Within PBE, Zn3Se2Te (P-3m1) is found to have a ΔEf of -0.32 eV atom⁻¹.
trigonal trimagnesium diantimonide was studied in SevenNet-0+D3(BJ) (machine-learned potential), where its frequency of the lowest Γ-point optical mode (negative values denote imaginary frequencies) equals 76.97 cm⁻¹.
ScBiO2Te (I4mm) was studied in PBE, where its volume equals 18.7 A^3/atom.
TiS2 (P-3m1) (+1.5% biaxial strain in the (0001) plane) was studied in LDA (remark: without LO-TO splitting), where its highest optical phonon frequency at Γ equals 379 cm⁻¹.
Within SevenNet-l3i5 (machine-learned potential), Y2GeSiO7 (Cm) is found to have a volume of 14.0 A^3/atom.
ordered Ge0.5Si0.5O2 (P-6m2) was studied in MACE-MPA-0 (machine-learned potential), where its volume equals 19.2 A^3/atom.
RuNiSi2 (P21) (+0.8% biaxial strain in the (100) plane) was studied in PET-OMat-S (machine-learned potential) (remark: without LO-TO splitting), where its highest optical phonon frequency at Γ equals 427 cm⁻¹.
An atomically thin sheet of Sn6MgZnO8 (in-plane εxx = εyy = +2%) was studied in r²SCAN (remark: doubtful), where its E_vac − E_VBM equals 4.97 eV.
Within TPSS, HfGeO4 (Cmmm) is found to have a ΔEf of -2.57 eV atom⁻¹.
Within PBE, CuInO2 (R3m) (-1.5% uniaxial strain along [11-20]) is found to have an a-axis lattice constant of 3.498 Å, a cell parameter along the c axis of 16.36 Å, a calculated density of 6.131 g/cm^3, a mean nearest-neighbour distance of 2.058 Å, a minimum first-shell coordination distance d_min of In of 2.119 Å and a d_max from In to its first coordination shell of 2.142 Å.
Within EAM (force field), TiTa (Cmmm) (+3% biaxial strain in the (001) plane, other dimensions held) is found to have a frequency of the lowest Γ-point optical mode (negative values denote imaginary frequencies) of 79.50 cm⁻¹.
Within PBE, NbWO5 (I4mm) is found to have a ΔEf of -2.26 eV atom⁻¹.